Calculated properties

[DFT-r2SCAN] RhIrGa2 (Fm-3m): states at Fermi level with spin-orbit coupling = 0.40 per eV per atom
[DFT-r2SCAN] Ti6WFe5 (Immm): states at Fermi level with spin-orbit coupling = 0.71 per eV per atom, cohesive energy with spin-orbit coupling = 4.99 eV/atom
[DFT-r2SCAN] Hf6ZnC4 (Cmcm): states at Fermi level with spin-orbit coupling = 0.29 per eV per atom, cohesive energy with spin-orbit coupling = 7.07 eV/atom
[DFT-r2SCAN] MnPd2Cu2Au (Pmc21): states at Fermi level with spin-orbit coupling = 0.28 per eV per atom
[DFT-r2SCAN] Sc2Pt3In (P-3m1): states at Fermi level with spin-orbit coupling = 0.47 per eV per atom
[DFT-r2SCAN] TiWMoCr (F-43m): states at Fermi level with spin-orbit coupling = 0.80 per eV per atom
[r2SCAN+rVV10] La4B2CI5 (C2/m): states at Fermi level with spin-orbit coupling = 0.11 per eV per atom
[DFT-r2SCAN] HfCo4Ir (F-43m): states at Fermi level with spin-orbit coupling = 0.81 per eV per atom, cohesive energy with spin-orbit coupling = 5.44 eV/atom
[r2SCAN+rVV10] Zn2SnAs3 (Cc): states at Fermi level with spin-orbit coupling = 0.35 per eV per atom
[DFT-r2SCAN] Ti3RhPt2 (P4/mmm): states at Fermi level with spin-orbit coupling = 0.75 per eV per atom, cohesive energy with spin-orbit coupling = 5.81 eV/atom
[DFT-r2SCAN] MgAu4Al2 (P63/mmc): states at Fermi level with spin-orbit coupling = 0.20 per eV per atom
[DFT-r2SCAN] La4Pd2Sn5 (C2/m): states at Fermi level with spin-orbit coupling = 0.50 per eV per atom
[DFT-r2SCAN] HfPdSn (P63mc): states at Fermi level with spin-orbit coupling = 0.19 per eV per atom
[DFT-r2SCAN] Sr2RhPtZn6 (Fm-3m): states at Fermi level with spin-orbit coupling = 0.28 per eV per atom
[DFT-r2SCAN] IrZn6 (Cmmm): states at Fermi level with spin-orbit coupling = 0.29 per eV per atom, cohesive energy with spin-orbit coupling = 2.36 eV/atom
[r2SCAN+U+rVV10] AgMn2I6 (P-31m): states at Fermi level with spin-orbit coupling = 0.64 per eV per atom
[r2SCAN+rVV10] Cu6MnTaTe8 (P-4m2): states at Fermi level with spin-orbit coupling = 0.20 per eV per atom
[DFT-r2SCAN] Ba8IrPt2 (C2/m): states at Fermi level with spin-orbit coupling = 0.67 per eV per atom
[DFT-r2SCAN] MgNiSn (P4/nmm): states at Fermi level with spin-orbit coupling = 0.57 per eV per atom
[DFT-r2SCAN] ordered Mg0.75Zn0.25Au (P4/mmm): states at Fermi level with spin-orbit coupling = 0.25 per eV per atom
[DFT-r2SCAN] La4Mg5Sn6 (Cmc21): states at Fermi level with spin-orbit coupling = 0.09 per eV per atom
[DFT-r2SCAN] Sr2AgAu3Al4 (P-4m2): states at Fermi level with spin-orbit coupling = 0.45 per eV per atom
[DFT-r2SCAN] Pd6ZnBi (P4/mmm): states at Fermi level with spin-orbit coupling = 0.73 per eV per atom
[DFT-r2SCAN] Au12Zn6Ge (R-3): states at Fermi level with spin-orbit coupling = 0.27 per eV per atom